Simulation summary

crystal & case & functional & remark & stable charge across the gap of In0.5Ga0.5As [e] \\
\hline
V_O–N complex near the Al2O3/In0.5Ga0.5As(110) interface & 0.3 Å into the amorphous Al2O3 from interface 1, the upper (110) face of In0.5Ga0.5As against Al2O3 & HISS & one site in one model; shallow levels aren't counted; includes a wider rearrangement of the stack & 0.00 \\